Compound  System  Functional  Remark  Apparent activation energy relative to the separated reactants [eV]  E_TS − E_IS, with the adsorbed state as initial state (IS) [eV]  Shift of the transition-state energy by the inhibitor, inhibited less uninhibited surface, each at its best site [eV]
amorphous SiO2 with 4.1 OH/nm²  reaction Ru(tmm)(CO)3 → Ru(tmm)(CO)2* + CO (Ru(tmm)(CO)3 = tricarbonyl(trimethylenemethane)ruthenium) at a full inhibitor layer of benzotriazole (bound by benzotriazole + OH* → C6H4N3* + H2O; 2.1 per nm²), less one molecule per cell,, supercell area of 1.45 nm²  ωB97M-V//r2SCAN+rVV10  not checked against measurements; a lower path may exist; from a constrained structure, not a true saddle; one patch of a glass that a learned potential made; the reference layer relaxed to a lower form; the slab has a lower form  1.26  2.05  0.42